Computed values

According to HSE06, the (001) surface of monoclinic Ba₂Cd(BO₃)₂ (space group C2/m) (Ba termination above 2 O, from the bulk band edges) has an electron affinity χ of -0.02 eV.
At the r2SCAN+U level, the (11-1) surface of CaFe2Si4O12 (space group C2) (ending in 0.5 Ca (out of CaO) over O, from the bulk band edges) shows an electron affinity χ of 4.03 eV.
According to r2SCAN+rVV10, the (20-1) surface of TeSe2 (space group C2) (ending in half a plane of Te over Se, from the bulk band edges) has an electron affinity χ of 4.15 eV.
According to r2SCAN, the (110) surface of rutile MgF₂ (F termination above Mg₂F₂, from the bulk band edges) has an electron affinity χ of 2.21 eV.
According to HSE06, the (110) surface of monoclinic YWN₃ (space group C2/c) (a half-occupied layer of N termination above Y, from the bulk band edges) has an electron affinity χ of 3.08 eV.
At the HSE06 level, the (001) surface of tetragonal AgMg₂GaSe₄ (space group I4̄2m) (a half-occupied layer of Mg termination above 2 Se, from the bulk band edges) shows an electron affinity χ of 4.88 eV.
At the r2SCAN level, the (100) surface of tetragonal Cs₃MgH₅ (space group I4/mcm) (Cs termination above 2 H, from the bulk band edges) shows an electron affinity χ of 0.18 eV.
According to r2SCAN, the (001) surface of SrZnF4 (space group I41/a) (ending in 2 F over SrZn, from the bulk band edges) has an electron affinity χ of 2.74 eV.
At the r2SCAN level, the (001) surface of BaTeO3 (space group P21/m) (ending in O over Te, from the bulk band edges) shows an electron affinity χ of 2.17 eV.
According to HSE06, the (110) surface of tetragonal BaHo₂PdO₅ (space group P4/mbm) (a half-occupied layer of Ba₂O₂ termination above Ho, from the bulk band edges) (remark: 4f levels left out) has an electron affinity χ of 0.13 eV.
At the r2SCAN+U level, the (102) surface of triclinic BaV₃O₈ (space group P1̄) (a half-occupied layer of O termination above O, from the bulk band edges) shows an electron affinity χ of 5.47 eV.
At the HSE06 level, the (101̄) surface of monoclinic GaSi₃C₃N (space group Pm) (Ga termination above C, from the bulk band edges) shows an electron affinity χ of 2.89 eV.
At the HSE06 level, the (010) surface of monoclinic CaTe₂O₅ (space group P2₁/c) (O (out of TeO) termination above Ca, Te, Te (out of TeO) and O, from the bulk band edges) shows an electron affinity χ of 2.01 eV.
According to HSE06, the (112̄) surface of triclinic Na₃CoO₃ (space group P1̄) (Na termination above O, from the bulk band edges) has an electron affinity χ of 1.16 eV.
According to r2SCAN, the (100) surface of orthorhombic Ce₄NS₃Cl₃ (space group Cmc2₁) (Cl (out of CeSCl) termination above CeS (out of CeSCl) and Ce₂NSCl, from the bulk band edges) has an electron affinity χ of 3.50 eV.
At the HSE06 level, the (101̄4) surface of rhombohedral Sr₂RhRuO₆ (space group R3̄) (a half-occupied layer of O termination above a half-occupied layer of O and Sr₂RhRuO₂, from the bulk band edges) shows an electron affinity χ of 4.89 eV.
At the HSE06 level, the (0001) surface of PbSb2O6-type SrSb₂O₆ (space group P3̄1m) (a half-occupied layer of Sr termination above 3 O, from the bulk band edges) shows an electron affinity χ of 1.22 eV.
According to r2SCAN, the (100) surface of iron pyrite (FeS₂) (S termination above Fe, from the bulk band edges) has an electron affinity χ of 4.45 eV.
According to HSE06, the (112̄0) surface of rhombohedral Sr₄PtO₆ (space group R3̄c) (2 Sr termination above 2 O, from the bulk band edges) has an electron affinity χ of 0.11 eV.
At the HSE06 level, the (110) surface of YCrO4F (space group C2/m) (ending in F over O, from the bulk band edges) shows an electron affinity χ of 6.18 eV.
At the r2SCAN+rVV10 level, the (100) surface of orthorhombic MgCdTe₂ (space group Pmn2₁) (MgCdTe₂ termination above MgCdTe₂, from the bulk band edges) shows an electron affinity χ of 3.73 eV.
At the HSE06 level, the (110) surface of monoclinic Ba₂SnF₈ (space group C2/m) (F termination above Ba, from the bulk band edges) shows an electron affinity χ of 1.72 eV.
At the r2SCAN level, the (10-11) surface of alpha-Sr3(PO4)2 (space group R-3m) (ending in half a plane of Sr over Sr and O, from the bulk band edges) shows an electron affinity χ of -1.69 eV.
According to HSE06, the (010) surface of NaCuF3 (space group P21/c) (ending in F over F and Na, from the bulk band edges) has an electron affinity χ of 3.85 eV.